clean monoclinic HfO₂(001), ordered monolayer of the carboxylic acid C7H6O2 (R-COOH → RCOO* + H*, R = phenyl, H* on a surface anion), areal density 3.79 nm⁻², 2-molecule supercell by r2SCAN+rVV10 on rev-vdW-DF2 geometries (remark: not checked against measurements; includes a rearrangement of the surface) => reaction energy per molecule (from the uncoated surface and the gas, negative if favourable) -3.03 eV
bare anatase TiO2(101), ordered monolayer of the alcohol C4H10O (R-OH → RO* + H*, R = butyl, H* on a surface anion), 3.45 molecules per nm², 2 per cell by r2SCAN+rVV10 on rev-vdW-DF2 geometries (remark: not checked against measurements; protons moved, so the layer isn't quite the equation's product) => reaction energy per molecule (from the uncoated surface and the gas, negative if favourable) -1.34 eV
clean Co(0001), ordered monolayer of the phosphonic acid C11H25O4P (R-PO(OH)2 → RPO3H* + ½ H2, R = 11-hydroxyundecyl), areal density 3.17 nm⁻², 1-molecule supercell by r2SCAN+rVV10 on rev-vdW-DF2 geometries (remark: not checked against measurements) => reaction energy per molecule (from the uncoated surface and the gas, negative if favourable) -2.72 eV, work function of the uncoated surface 5.11 eV
Si(111), with one H on each top Si atom, ordered monolayer of the alkene C13H26 (Si-H* + R-CH=CH2 → Si-CH2CH2R*, R = undecyl), 5.21 molecules per nm², 2 per cell by r2SCAN+rVV10 on rev-vdW-DF2 geometries (remark: not checked against measurements) => reaction energy per molecule (from the uncoated surface and the gas, negative if favourable) -1.80 eV
α-cristobalite SiO₂(101) surface with 4.9 single silanol groups per nm², ordered monolayer of the silanetriol C12H28O3Si (O-H* + R-Si(OH)3 → O-Si(OH)2R* + H2O, R = dodecyl), areal density 2.45 nm⁻², 1-molecule supercell by r2SCAN+rVV10 on rev-vdW-DF2 geometries (remark: not checked against measurements; the silanes aren't cross-linked) => reaction energy per molecule (from the uncoated surface and the gas, negative if favourable) -1.54 eV
clean TiN(100), ordered monolayer of the phosphonic acid C10H6F17O3P (R-PO(OH)2 → RPO3* + H2, R = 1H,1H,2H,2H-perfluorodecyl), areal density 2.8 nm⁻², 1-molecule supercell by BEEF-vdW on rev-vdW-DF2 geometries (remark: not checked against measurements) => reaction energy per molecule (from the uncoated surface and the gas, negative if favourable) -3.73 eV, work function of the uncoated surface 3.15 eV
clean monoclinic ZrO₂(1̄11), ordered monolayer of the carboxylic acid C3H6O2 (R-COOH → RCOO* + H*, R = ethyl, H* on a surface anion), areal density 4.51 nm⁻², 2-molecule supercell by BEEF-vdW on rev-vdW-DF2 geometries (remark: not checked against measurements) => reaction energy per molecule (from the uncoated surface and the gas, negative if favourable) -1.56 eV
clean Au(111), ordered monolayer of the carboxylic acid C9H18O2 (R-COOH → RCOO* + ½ H2, R = octyl), areal density 3.92 nm⁻², 2-molecule supercell by rev-vdW-DF2 (remark: not checked against measurements; without the herringbone reconstruction) => reaction energy per molecule (from the uncoated surface and the gas, negative if favourable) -0.32 eV, reaction energy per area (from the uncoated surface and the gas, negative if favourable) -1.3 eV/nm², work function of the uncoated surface 5.49 eV
bare Cu(111), ordered monolayer of the carboxylic acid C12H24O2 (R-COOH → RCOO* + ½ H2, R = undecyl), 5.21 molecules per nm², 2 per cell by r2SCAN+rVV10 on rev-vdW-DF2 geometries (remark: not checked against measurements) => reaction energy per molecule (from the uncoated surface and the gas, negative if favourable) -1.70 eV, work function of the uncoated surface 4.95 eV
hydroxylated α-Al2O3(0001), with 15.3 bridging OH per nm², ordered monolayer of the silanetriol C8H20O3Si (O-H* + R-Si(OH)3 → O-Si(OH)2R* + H2O, R = octyl), 3.41 molecules per nm², 2 per cell by rev-vdW-DF2 (remark: not checked against measurements; the silanes aren't cross-linked) => reaction energy per molecule (from the uncoated surface and the gas, negative if favourable) -0.98 eV, reaction energy per area (from the uncoated surface and the gas, negative if favourable) -3.3 eV/nm²
clean Mo(110), ordered monolayer of the phosphonic acid C11H23O3P (R-PO(OH)2 → RPO3H* + ½ H2, R = undec-10-enyl), areal density 3.58 nm⁻², 1-molecule supercell by BEEF-vdW on rev-vdW-DF2 geometries (remark: not checked against measurements) => reaction energy per molecule (from the uncoated surface and the gas, negative if favourable) -2.87 eV, work function of the uncoated surface 4.79 eV
clean monoclinic WO₃(001), ordered monolayer of the phosphonic acid C6H7O3P (R-PO(OH)2 → RPO3H* + H*, R = phenyl, H* on a surface anion), areal density 1.84 nm⁻², 1-molecule supercell by optB88-vdW on rev-vdW-DF2 geometries (remark: not checked against measurements; protons moved, so the layer isn't quite the equation's product) => reaction energy per molecule (from the uncoated surface and the gas, negative if favourable) -2.44 eV
clean Ag(111), ordered monolayer of the phosphonic acid C4H11O3P (R-PO(OH)2 → RPO3H* + ½ H2, R = butyl), areal density 4.63 nm⁻², 1-molecule supercell by BEEF-vdW on rev-vdW-DF2 geometries (remark: not checked against measurements) => reaction energy per molecule (from the uncoated surface and the gas, negative if favourable) -0.81 eV, work function of the uncoated surface 4.64 eV
clean Cu₂O(111), ordered monolayer of the phosphonic acid C12H11O3P (R-PO(OH)2 → RPO3H* + H*, R = biphenyl-4-yl, H* on a surface anion), areal density 4.84 nm⁻², 3-molecule supercell by optB88-vdW on rev-vdW-DF2 geometries (remark: not checked against measurements; a non-stoichiometric surface may be more stable; not every molecule is bonded to the surface; protons moved, so the layer isn't quite the equation's product; includes a rearrangement of the surface) => reaction energy per molecule (from the uncoated surface and the gas, negative if favourable) -2.97 eV
clean Ru(0001), ordered monolayer of the alcohol C4H10O (R-OH → RO* + ½ H2, R = butyl), areal density 5.29 nm⁻², 1-molecule supercell by rev-vdW-DF2 (remark: not checked against measurements) => reaction energy per molecule (from the uncoated surface and the gas, negative if favourable) -1.00 eV, reaction energy per area (from the uncoated surface and the gas, negative if favourable) -5.3 eV/nm², work function of the uncoated surface 5.33 eV
clean Pt(111), ordered monolayer of the thiol C18H38S (R-SH → RS* + ½ H2, R = octadecyl), areal density 4.28 nm⁻², 2-molecule supercell by r2SCAN+rVV10 on rev-vdW-DF2 geometries (remark: not checked against measurements) => reaction energy per molecule (from the uncoated surface and the gas, negative if favourable) -3.20 eV, work function of the uncoated surface 5.84 eV
bare W(110), ordered monolayer of the phosphonic acid C11H25O3P (R-PO(OH)2 → RPO3H* + ½ H2, R = undecyl), 3.54 molecules per nm², 1 per cell by rev-vdW-DF2 (remark: not checked against measurements) => reaction energy per molecule (from the uncoated surface and the gas, negative if favourable) -3.50 eV, reaction energy per area (from the uncoated surface and the gas, negative if favourable) -12.4 eV/nm², work function of the uncoated surface 5.06 eV
bare Ta(110), ordered monolayer of the phosphonic acid C12H27O3P (R-PO(OH)2 → RPO3H* + ½ H2, R = dodecyl), 5.21 molecules per nm², 2 per cell by r2SCAN+rVV10 on rev-vdW-DF2 geometries (remark: not checked against measurements) => reaction energy per molecule (from the uncoated surface and the gas, negative if favourable) -4.10 eV, work function of the uncoated surface 5.00 eV